Calculated properties

Mo₃CrB₄ (Amm2) by r²SCAN → absorption of a small sphere in water (400 to 700 nm) 15 μm²/μm³, absorption of a small sphere in water (700 to 1350 nm) 4.1 μm²/μm³
AgNiS2 (R-3m) by r²SCAN → mean interband ε2 from 800 to 2500 nm 12
Mn₂Sb₂O₇ (Fd-3m) by r2SCAN+U → mean Bader basin volume (Mn) 11.1 Å³, mean Bader basin volume (Sb) 8.5 Å³, mean Bader basin volume (O) 13.1 Å³
Na₃NiSiO₄(CO₃) (P2₁/m) by r2SCAN+U → nearest neighbours (C–O) 1.27 Å, nearest neighbours (Si–O) 1.59 Å, nearest neighbours (Ni–O) 1.86 Å, nearest neighbours (Na–O) 2.19 Å